First-principles data

crystal & symmetry & theory & result \\
\hline
tetragonal Ba$_{2}$Pt$_{3}$AgSn$_{4}$ & P$\bar{4}$m2 & DFT (r2SCAN) & states at Fermi level with spin-orbit coupling 0.48 per eV per atom \\
orthorhombic Sr$_{2}$Pt$_{3}$Zn$_{4}$ & Cmce & DFT (r2SCAN) & states at Fermi level with spin-orbit coupling 0.34 per eV per atom \\
cubic Sc$_{6}$Sn$_{2}$CO & Fm$\bar{3}$m & DFT (r2SCAN) & states at Fermi level with spin-orbit coupling 0.51 per eV per atom \\
HfVPd6 & P63/mmc & DFT (r2SCAN) & states at Fermi level with spin-orbit coupling 0.35 per eV per atom \\
cubic HfCu$_{4}$Zn & F$\bar{4}$3m & DFT (r2SCAN) & states at Fermi level with spin-orbit coupling 0.15 per eV per atom; cohesive energy with spin-orbit coupling 4.01 eV/atom \\
monoclinic Ba$_{7}$Pt$_{5}$ & C2/m & DFT (r2SCAN) & states at Fermi level with spin-orbit coupling 0.49 per eV per atom \\
orthorhombic Sr$_{2}$Pd$_{6}$AsTe & Pmmn & DFT (r2SCAN) & states at Fermi level with spin-orbit coupling 0.35 per eV per atom \\
HfRhPtGa & I-4m2 & DFT (r2SCAN) & states at Fermi level with spin-orbit coupling 0.11 per eV per atom \\
Pt2AgSi4 & R-3m & DFT (r2SCAN) & states at Fermi level with spin-orbit coupling 0.27 per eV per atom \\
trigonal LaPt$_{2}$ZnGa$_{2}$ & P$\bar{3}$m1 & DFT (r2SCAN) & states at Fermi level with spin-orbit coupling 0.50 per eV per atom \\
monoclinic MnSbTe & P2$_{1}$/c & r²SCAN+rVV10 & states at Fermi level with spin-orbit coupling 0.26 per eV per atom \\
YPdPtIn & P63mc & DFT (r2SCAN) & states at Fermi level with spin-orbit coupling 0.59 per eV per atom \\